## SnSi₂Ge₃ (space group Pmm2), Al substitutional on Sn (Al_Sn) (site 2 of 2), 1 in 8
OFR2 results
remark: doubtful: it includes the strain energy of another functional's geometry
ΔE_sub: -0.05 eV

## YTlSeTe(112̄0) (space group P6̄m2), 6.3 Å film
HSE results
electron affinity χ: 2.69 eV

## La₅GaSe₄ (space group I4/m)
r²SCAN results
unit cell dimension a: 9.756 Å
lattice parameter c: 6.140 Å

## HfO2 (space group Pca21), (110) surface, 3.6 Å film
GGA-PBEsol results
calculated Eg: 4.19 eV
observed: bulk HfO2 (phase not stated): band gap 5.6 eV

## SrZn₃Ga₉ (space group P1̄), neutral H in an interstitial position (Hᵢ), 26-atom cell, from the pure elements
GAM results
remark: doubtful: it includes the strain energy of another functional's geometry
energy of formation: 0.96 eV

## MnRhTe, (110) film, about 11 Å thick (on the ordered crystal's own axes), with Ni for the outermost Mn
r²SCAN results
work function Φ: 4.55 eV

## TlO₄Br(001) (space group Pnma), 7.6 Å film
sX-LDA results
ionization potential: 8.56 eV

## ZnSnSCl₂ (space group Cmcm)
r2SCAN+rVV10 results
density ρ: 4.267 g/cm³
average nearest-neighbor distance: 2.512 Å
unit cell dimension a: 3.803 Å
lattice parameter c: 9.119 Å
average distance d_avg from Zn to the 6 nearest atoms: 2.513 Å